DFT results

PbHfO3 (R-3), (11-20) surface, 11.0 Å film by BLYP → IP 5.73 eV
Cu2B2S3Se (C2), Hg substituting for Cu, 1 in 8 by r²SCAN+D3(BJ)-ATM → substitution energy E_sub 2.99 eV
As₂BGa (I4̄2d), Gaᵢ×, 64-atom cell, from the pure elements by LDA (remark: doubtful: it includes the strain energy of another functional's geometry) → formation energy 3.89 eV
Al₃In₃P₅Sb (Cm), Va_P× (site 4 of 5), 36-atom cell, from the pure elements by PBEsol (remark: doubtful) → formation energy 2.82 eV
Pd₂TiZn₃ (P4mm), (110) face, 6.7 Å film by HSE06 (remark: doubtful) → work function φ 4.40 eV
Al₃Mg₂Rh (P6₃/mmc) by r2SCAN → formation energy from the elements -0.47 eV atom⁻¹
YScIr (P-62m), (10-10) surface, 18.3 Å film by HSE06 (remark: doubtful: it includes the strain energy of another functional's geometry) → specific surface energy 1.13 J m⁻²
MnPbSn (Ima2) by PBEsol → electronic density of states near the Fermi level (within about 0.4 eV) 0.692 states/eV per atom, DOS spin polarization near EF -18.63 %, largest atomic spin magnetic moment 2.676 μ_B, mixing energy relative to MnSn₂ and MnPb₂ in the I4/mcm structure 32.35 meV per atom
ordered ZnS₀.₅Te₀.₅ (P3m1), Va_Zn× (site 4 of 8), 48-atom cell by PBEsol → avg. 1NN radial relaxation around the defect (+ outward, − inward) 0.097 Å, maximum host-atom displacement 0.231 Å
Ir₄MgSb₃Sr₂ (P4̄m2), Pb_Sb (5-fold site), 1 in 12 by r2SCAN → substitution energy E_sub 1.11 eV
ordered Cd₀.₅Hg₀.₁₂₅Zn₀.₃₇₅Se (P3m1), Hg_Zn× (site 2 of 3), 48-atom cell by HSE12 → calculated maximum gap around the Fermi energy 1.379 eV, calculated HOMO-LUMO gap 1.379 eV
Zr2Co2Sn (Cmmm) by PBEsol → θD^el 320.9 K